Simulation summary

rhombohedral Ta<sub>2</sub>BeNb<sub>3</sub> [R-3m, #166] by hybrid DFT (HSE06) => atomic volume 16.8 Å^3/atom
tetragonal Mg<sub>2</sub>CdZn<sub>2</sub>Se<sub>5</sub> [I-4m2, #119] by DFT (r2SCAN) (remark: doubtful: two programs disagree under PBEsol) => refractive index difference n<sub>e</sub> − n<sub>o</sub> -0.022